Simulation summary

[Hf(H₃SiO₄)(OH)(H₂O)₅]²⁺ in aqueous solution, distorted pentagonal bipyramidal, singlet, ligand bound by 1 O, protonated at O ×3; ligand, in any protonation state: silicate by ωB97M-V/SMD//B3LYP-D4 with no outer waters => Hf–O(ligand) Wiberg bond index 0.77, WBI(Hf–OH) 0.94, lowest Hf–OH2 Wiberg bond index 0.33, largest Hf–water Wiberg bond order 0.42
the gas-phase dissociative electron attachment e⁻ + InMe2(NMe2) → InMe(NMe2)⁻ + CH3 by r2SCAN-D4//ωB97X-D3(BJ) (remark: not checked against measurements) => reaction threshold energy from thermochemistry at 0 K 0.89 eV
α-cristobalite SiO2(101) with 4.9 single silanols per nm², etch step (*NH)(*O)2SiF + H(g) → (*O)2SiHF + *NH• (H• breaking the Si-N back bond, from the Si side; NH in place of one of the site's O neighbours), 1.63 nm² cell by r2SCAN+rVV10 (remark: the saddle may be that of another motion) => interatomic Si-H distance in the activated complex (bond made by the reaction) 1.45 Å, Si-N separation at the saddle point (bond broken in the reaction) 3.06 Å, ω_imag at the TS, lower bound on its absolute value 46 cm⁻¹
reaction CH2C* → CHC* + H* on Si-terminated ZrSi2(021) (axes c < a < b) by harmonic transition-state theory on r2SCAN+rVV10//rev-vdW-DF2 (remark: the same calculation in rev-vdW-DF2 missed its lab check on barriers) => log10(kf/s⁻¹) at 200 °C 4.1, log10(kf/s⁻¹) at 300 °C 5.6, log10(kf/s⁻¹) at 400 °C 6.7, log10 kb (s⁻¹ per site, unit coverages) at 300 °C 3.6
reaction SiCl₃OH* → SiCl₂OH* + Cl* on Ru/Si-terminated CsCl-type RuSi(110) by harmonic transition-state theory on RPBE//rev-vdW-DF2 => log10 kb (s⁻¹ per site, unit coverages) at 300 °C -2.0, common logarithm of the reaction probability per molecule striking the surface from the gas at 300 °C -17.7
wurtzite-structure Al₀.₇₅Sc₀.₂₅N with 6.25% cation-site occupancy by silicon and 2.08% charge-compensating metal-site vacancies, (0001) film, -2% biaxial strain, one Al₃₂Sc₁₂Si₃N₄₈ SQS, single-domain by r2SCAN+rVV10 (remark: not checked against measurements) => C11 345 GPa, C12 164 GPa, C13 123 GPa, C33 290 GPa, C44 87 GPa
NiAl(110) with 1.1 F per nm² on its terrace, etch step *NiF + *F → NiF2(g) (the Ni is an adatom, and takes F from the terrace), 0.92 nm² cell by transition-state theory on RPBE//r2SCAN+rVV10 (remark: not checked against measurements; the products lie above the transition state; the saddle may be that of another motion) => log10 of the first-order rate constant k (s⁻¹) for crossing the barrier at 25 °C 10.0, log10 of the first-order rate constant k (s⁻¹) for crossing the barrier at 250 °C 11.1, log10 of the first-order rate constant k (s⁻¹) for crossing the barrier at 600 °C 11.6
biaxially strained (−3.0%) clean Si(001)-(2×1), reaction S (adatom) + Si (top layer) → S (top layer) + Si (adatom) (an adatom's exchange into the top layer), A = 2.22 nm² per surface cell by r2SCAN+rVV10 (remark: not checked against measurements) => activation energy 1.58 eV, activation energy for the back reaction 0.82 eV, overall barrier height, largest energy difference between any state and a later, higher one 1.58 eV
transition state of the gas-phase abstraction Co(tmeda)Cl2 + CH3 → Co(tmeda)Cl + CH3Cl, triplet path; tmeda: tetramethylethylenediamine by ωB97X-D3(BJ) => breaking Co–Cl bond length 2.38 Å, bond order (Mayer) of the Co–Cl bond undergoing cleavage 0.47, length of the forming C–Cl bond 2.01 Å, MBO(C···Cl) for the bond being formed 0.60
the gas-phase reaction Pb(OMe)2 → PbH(OMe) + HCHO by ωB97M(2)//ωB97M-V (remark: not checked against measurements; the saddle lies below the separated products) => single-step barrier height in enthalpy at 298 K 130.6 kJ/mol
reaction Ni(iPr-amd)2* → Ni(iPr-amd)* + iPr-amd* on Ni/Si-terminated NiSi(111), iPr-amd: N,N'-diisopropylacetamidinate by RPBE//rev-vdW-DF2 (remark: the barrier may be far too high, as the path may not begin at the reactant's lowest pose) => Ea from the adsorbed reactant 0.97 eV, ETS relative to the gas-phase reactant 0.86 eV
amorphous In-Ga oxide (In:Ga = 1:1), O atom (bonded to 3 In and 1 Ga; 3.65 Å from the defect) at interstitial H (charge -1; as H on metal; nearest metals Ga at 1.7 Å, In at 2.0 Å, Ga at 2.7 Å, In at 3.3 Å and In at 3.3 Å) by r²SCAN (remark: not checked against measurements; a learned potential made the glass; usually not the lowest form at this charge; without the cell's charged background, about 0.2 eV higher per unit of positive charge; with the core hole its sign may differ) => O 1s BE shift (initial state only) vs. mean O BE of the defect-free film -0.16 eV, initial-state O 1s core-level shift (CLS) from the same atom's binding energy in the pristine structure -0.21 eV
elementary step CH₂C(CH)O* + * → CH₂CO* + CH* on Ir(111) by r2SCAN+rVV10//rev-vdW-DF2 (remark: not checked against measurements) => reaction energy for separately adsorbed reactants and products -0.99 eV
wurtzite Al₀.₇₅Sc₀.₂₅N with 18.8% Zn on the cation sublattice compensated by V_N on 6.25% of N sites, 0 GPa, Al₂₇Sc₁₂Zn₉N₄₅ quasirandom supercell, single configuration by HSE (remark: the same calculation in r2SCAN+rVV10 missed its lab check) => high-frequency relative permittivity ε∞ perpendicular to c 4.74, ε∞ parallel to c 5.00
clean W(110), reaction MoOF4 → MoF4* + O* at a full inhibitor layer of acetylacetone (enol) (bound by Hacac → C5H7O2* + ½ H2; 2.7 per nm²), less one molecule per cell,, at a gas pressure of 10 Pa, in a 1.48 nm² simulation cell by transition-state theory on r2SCAN+rVV10 (remark: not checked against measurements; with estimated vibrations) => log10 of the net rate per site in s⁻¹ at 250 °C, ignoring competing reactions 4.2, log10 of the net rate per site in s⁻¹ at 400 °C, ignoring competing reactions 4.1, log10 of the net rate per site in s⁻¹ at 550 °C, ignoring competing reactions 4.0
gaseous BMe(NHMe), name: methyl(methylamido)boron by ωB97M-V//ωB97X-D3(BJ) (remark: not checked against measurements) => AIE 5.73 eV
Ga-substituted polar orthorhombic Hf₀.₅Zr₀.₅O₂ with Ga on 6.25% of cation sites and 1.56% of the O sites vacant to compensate it, (001) film, -2% biaxial strain, one Hf₁₅Zr₁₅Ga₂O₆₃ SQS, lowest-barrier unconstrained switching path found, 32 f.u. by r2SCAN+rVV10 => VTS per cation 32.44 Å^3, calculated bandgap energy (at the transition state) 4.03 eV
cyclic C(C(CH₂)(CH₃))CHCHC(CH₃)(O)CHCH adsorbed on Ru(101̄1) by rev-vdW-DF2 => Bader charge on the adsorbate (net) -1.10 e, ΔΦ_ads at an area of 1.59 nm² per adsorbate -0.79 eV, upper end of the adsorbate's harmonic vibrational spectrum 3091 cm⁻¹
180° wall between polar domains on the (101̄0) plane of wurtzite Al₀.₀₈₃Ga₀.₉₁₇N, IDB* zigzag inversion boundary, a single random decoration of 216 lattice sites by HSE06 on r2SCAN+rVV10 geometries (remark: not checked against measurements) => domain wall formation energy per unit area 322 mJ/m², mean energy barrier for one-step propagation of a planar domain wall 575 mJ/m²
Mo substituting for Zr in amorphous ZrB₂, mean of the per-site values by RPBE on r2SCAN geometries (remark: not checked against measurements; a learned potential made the glass) => energy of substitution with Mo and Zr chemical potentials taken from the bulk elements 1.06 eV
substitutional defect Cu_S in an unsupported 2H-MoS₂ sheet one monolayer thick by rev-vdW-DF2 => favoured charge state q for EF in the middle of the gap 0.00 e
amorphous InGaZnO4, Zn atom (bonded to 4 O; 2.91 Å from the defect) at interstitial H (charge +1; as a hydroxyl; nearest metals Zn at 2.5 Å, Ga at 2.5 Å, In at 2.6 Å, Zn at 2.6 Å and In at 2.9 Å) by r²SCAN (remark: not checked against measurements; a learned potential made the glass; includes a lasting rearrangement of the glass; without the cell's charged background, about 0.2 eV higher per unit of positive charge; with the core hole its sign may differ) => Zn 1s BE shift (initial state only) vs. mean Zn BE of the defect-free film 0.51 eV, initial-state Zn 1s core-level shift (CLS) from the same atom's binding energy in the pristine structure 0.04 eV
product complex for SiCl₃(CH₂CH₂CH₃) + Si(NH₂)₄ → SiCl₂(NH₂)(CH₂CH₂CH₃) + SiCl(NH₂)₃ in the gas phase, singlet; second reactant: a molecular model of an amino group; surface modeled: silicon nitride by ωB97M-V//ωB97X-D3(BJ) (remark: not checked against measurements) => ΔH(298 K) relative to separated reactants -43.6 kJ/mol
gas-phase reaction CH3N(CH3)CH2C(CH3)O → CH3C(CH2)O + N(CH3)2 by RPBE//PBE0-D3(BJ) (remark: not checked against measurements) => reaction enthalpy at 298 K 234.6 kJ/mol